Simulation summary

1. gaseous LiCl: PBE0-D3(BJ) d(Li-Cl), centre to ligand 2.022 Å, intrinsic atomic orbital partial charge on the central lithium 0.88 e, central-atom Li charge from Bader charge analysis 0.92 e